First-principles data

Within PBE, the (010) surface of PtPdGe2 (space group Pmn21) (5.7 Å film) is found to have a DOS near E_F (about ±0.2 eV) of 0.499 states/eV per atom.

Cs2CdS2O6 (space group R-3m, #166) was studied in PBEsol (remark: doubtful), where its directional harmonic mean hole mass ⟨1/m_h*⟩⁻¹ equals 5.287 m0.